Compound & Space group & Case & Method & Remark & Result \\
\hline
beta-Ga2O3 & C2/m & pair made of H at an interstitial site and Mg replacing Ga (H_i–Mg_Ga) & HSE06 hybrid DFT & - & net magnetic moment of the defect with charge +1 1 Bohr magnetons; net magnetic moment of the defect with charge 0 0 Bohr magnetons \\
NbMnP(100) & Pnma & outermost layer half a layer of P, subsurface P & r2SCAN meta-GGA & - & electron work function 4.8 eV \\
Sr2MnGe2O7 melilite(110) & - & outermost layer half a layer of Mn, subsurface 2 O, from the bulk band edges & HSE06 hybrid DFT & - & ionisation energy 5.4 eV \\
NaNd3GeS7 & P63 & (10-10) surface, ending in half a plane of Na over S, from the bulk band edges & HSE06 hybrid DFT & 4f levels left out & ionisation energy 4.6 eV \\
DyNiGa2(001) & Cmcm & outermost layer Ga, subsurface DyNi & r2SCAN meta-GGA & - & change in distance of the outermost Ga atoms from the slab midplane on relaxation -0.14 Å \\
ZnAl10O16 & R3m & Ni replacing Zn (Ni_Zn) & r2SCAN with HSE06 band edges & further charges may be stable & PL FWHM (300 K, electron capture, initial charge +1) 0.71 eV \\
BaGeSi3O9 & P-6c2 & (11-20) surface, ending in half a plane of Si2O6 over Si & r2SCAN meta-GGA & - & E_SS − E_V (filled surface states) 1.81 eV; offset of the empty surface band minimum below the bulk CBM 1.38 eV; direction-averaged surface stress (tensile positive) 0.4 N/m \\
Sr3(BO3)P & P63/mmc & S on P's site, in the growth that favours it most & r2SCAN with HSE06 band edges & further charges may be stable & defect formation energy at mid-gap 0.31 eV \\